DFT results

Q: What does DFT (r2SCAN) give for a (121) slab of titanium nickel antimonide (Ti4Ni5Sb5) (I-4) (no spin)?
A: The surface energy is 1.57 J m-2.

Q: What does DFT (r2SCAN) give for a (010) slab of magnesium zinc fluoride (Mg3Zn7F20) (Cmmm)?
A: The surface energy is 0.63 J m-2.

Q: What does r2SCAN+rVV10 give for a (001) slab of scandium tantalum nitride (Sc4Ta2N7) (I4/mmm)?
A: The surface energy is 1.42 J m-2.

Q: What does r2SCAN+rVV10 give for RuSbI (221) (P2_13) (remark: may be polar)?
A: The surface energy is 1.16 J m-2.

Q: What does DFT (r2SCAN) give for a (101) slab of Ca9Si4O16(O2) (P2_1)?
A: The surface energy is 1.10 J m-2.

Q: What does DFT (r2SCAN) give for the (111) surface of Ti2AlSi3 (Amm2)?
A: The surface energy is 1.80 J m-2.

Q: What does DFT (r2SCAN) give for CuAlBPN4 (112) (I-4) (remark: may be polar)?
A: The surface energy is 2.12 J m-2.

Q: What does r2SCAN+rVV10 give for Os3AsP5 (100) (Pmn2_1)?
A: The surface energy is 2.26 J m-2.

Task: estimate the DFT (r2SCAN) result for the (102) surface of Ac4Ti3O12 (I4/mmm).
Answer: surface energy 1.18 J m-2

Task: estimate the DFT (r2SCAN) result for a (10-2) slab of magnesium titanium oxide (MgTi3O7) (P-1).
Answer: surface energy 0.94 J m-2

Task: estimate the r2SCAN+rVV10 result for a (001) slab of La2Th intermetallic (I4/mmm).
Answer: surface energy 0.76 J m-2

Q: What does DFT (r2SCAN) give for the (02-21) surface of V2W (P-3m1)?
A: The surface energy is 3.04 J m-2.

Q: What does r2SCAN+rVV10 give for K2Ag(HF2)I2 (001) (C222_1)?
A: The surface energy is 0.21 J m-2.

Q: What does r2SCAN+rVV10 give for the (001) surface of CsAc3SbAsTe2 (P2/m)?
A: The surface energy is 0.41 J m-2.

Task: estimate the DFT (r2SCAN) result for a (010) slab of potassium zinc oxide (K4ZnO3) (Cc).
Answer: surface energy 0.45 J m-2

Task: estimate the DFT (r2SCAN) result for the (001) surface of La3Pd4Sb4 (Immm).
Answer: surface energy 0.85 J m-2

Q: What does r2SCAN+rVV10 give for a (10-2) slab of yttrium carbide (Y4C7) (P2_1/c)?
A: The surface energy is 1.11 J m-2.

Q: What does DFT (r2SCAN) give for a (111) slab of barium scandium selenide (BaSc2Se4) (Pnma)?
A: The surface energy is 0.65 J m-2.

Task: estimate the DFT (r2SCAN) result for the (001) surface of Sr15Be(O2)16 (Cm).
Answer: surface energy 0.65 J m-2

Q: What does DFT (r2SCAN) give for the (311) surface of TaFeRuAl (F-43m) (no spin) (remark: may be polar)?
A: The surface energy is 3.50 J m-2.

Q: What does DFT (r2SCAN) give for Cu2CdSiTeS3 (110) (Cm)?
A: The surface energy is 0.45 J m-2.

Q: What does DFT (r2SCAN) give for the (101) surface of Li2PrNdTe4 (P2/m) (remark: may be polar)?
A: The surface energy is 0.41 J m-2.

Task: estimate the r2SCAN+rVV10 result for Pb2InTe2Br (001) (Immm).
Answer: surface energy 0.28 J m-2

Q: What does DFT (r2SCAN) give for a (113) slab of RuGaAl intermetallic (Fdd2) (remark: may be polar)?
A: The surface energy is 1.93 J m-2.